Computed values

r2SCAN meta-GGA run on orthorhombic GaOSc4Sn (Cmcm, #63), 119Sn Mössbauer spectrum finished: isomeric shift of Sn referred to CaSnO3 or SnO2 = 1.75 mm/s, Sn quadrupole splitting = 0.29 mm/s, electric field gradient Vzz at Sn = -3.53 ×10²¹ V/m², tin electric field gradient (EFG) asymmetry parameter = 0.05
r2SCAN meta-GGA run on monoclinic AuSiSr2 (P21/m, #11) finished: bare intraband plasma frequency ħω_p = 2.62 eV, lowest bare plasma energy over all polarisations = 1.76 eV, lowest bulk plasmon energy = 11.03 eV, plasmonic figure of merit −ε′/ε″ at 633 nm = 0.25, opaque-surface solar absorptance α_sol = 55 %, visible transmittance T_vis at a film thickness of 10 nm = 43 %
r2SCAN meta-GGA run on trigonal magnesium aluminum oxide (MgAl2O4) (P3m1, #156) finished: first-order pressure coefficient of the electronic gap = 45.5 meV/GPa, computed band gap volume deformation potential = -9.07 eV, computed volume deformation potential of the minimum direct band gap = -9.03 eV, bulk modulus of elasticity = 200 GPa [measured: MgAl2O4 (spinel, Fd-3m): bulk modulus 197.9 GPa (298 K, adiabatic, from single-crystal constants)]
r2SCAN meta-GGA run on monoclinic silver(II,III) oxide (Ag3O4) (P21/c, #14) finished: volume-normalised absorption cross-section of a small spherical particle in water over 400–700 nm = 13 μm²/μm³, volume-normalised absorption cross-section of a small spherical particle in water over 700–1350 nm = 3.3 μm²/μm³
r2SCAN meta-GGA run on orthorhombic GaPd2Tb (Pnma, #62) finished: E_form = -0.9 eV atom⁻¹
r2SCAN meta-GGA run on Zr2Co2Ir2ZnIn (P-4m2) finished: E_form = -0.5 eV atom⁻¹
r2SCAN meta-GGA run on Mg2GeO4 (Fd-3m) finished: bulk modulus B0 = 177 GPa [measured: bulk modulus 179 GPa (spinel, single crystal, 298 K, adiabatic)]
r2SCAN meta-GGA run on Zr3IrGa5 (P-62m) finished: E_form = -0.7 eV atom⁻¹